DFT results

- hydroxylated (101) surface of α-cristobalite SiO2, 4.9 OH nm⁻², all single silanols, reaction O-Mn(iPr-amd)* + H2O → O-Mn(OH)* + HiPr-amd (co-reactant's ligand exchange; following O-H* + Mn(iPr-amd)2 → O-Mn(iPr-amd)* + HiPr-amd; the grafted Mn is bonded to one O and one OH of the surface; iPr-amd = N,N'-diisopropylacetamidinato), surface supercell of 1.63 nm²: r2SCAN+rVV10 (remark: the saddle may be that of another motion) d(H–N) at the TS (bond formed) 2.72 Å, d(Mn–O) at the TS (bond formed) 2.36 Å, R(O-H) in the transition-state geometry, bond broken 0.96 Å, R(Mn-N) in the transition-state geometry, shorter of the two bonds broken 2.09 Å, TS bond length of the longer of the two Mn–N bonds that are cleaved 2.15 Å, lower bound on the magnitude of the imaginary frequency at the transition state 128 cm-1